compound	symmetry	method	result
NiAuF	Pmn2_1	r2SCAN	average on-site force constant of Ni 148 N/m; average on-site force constant of Au 115 N/m; average on-site force constant of F 105 N/m
cubic perovskite CsHgF3	-	r2SCAN	average on-site force constant of Cs 30 N/m; average on-site force constant of Hg 155 N/m; average on-site force constant of F 50 N/m